DFT results

rhombohedral Cd5SSeTe3 in R3m, No. 160, -1.6% strain applied along the [0001] axis; LDA; average volume per atom 30.2 Å³ per atom
LiHSe in Ama2; PBEsol; average volume per atom 17.7 Å³ per atom
SnGe4Se2Te3 in Cm; PET-MAD-S 1.6 (machine-learned potential); average volume per atom 27.4 Å³ per atom
TaMo6 in R-3m, +1% biaxial strain in the (0001) plane; r²SCAN; average volume per atom 16.1 Å³ per atom